Calculations on ZrAuZn2 [P4/mmm] with LAK yield a volume of 18.2 Å³/atom.
With DFT (r2SCAN), we obtain for TaCo2Al3 [P4/mmm] a volume of 13.0 Å³/atom.